With r2SCAN+rVV10, we obtain for the band of the O-H stretch of hydrogen-bonded OH bonded to Si (the lower in wavenumber of 2 such; one mode per cell) at the reacting site after the step O-H* + RuCpEt(CO)2 → O-Ru(C5H5)(CO)2* + C2H6 on SiO$_2$(101) (α-cristobalite, 4.9 single silanols/nm²) (in-plane cell area of 1.6 nm²) (remark: such values missed their lab check in r2SCAN+rVV10; the product may have lower forms; rough for a hydrogen-bonded group) a 0→1 transition wavenumber (Morse oscillator estimate) of 3240 cm-1.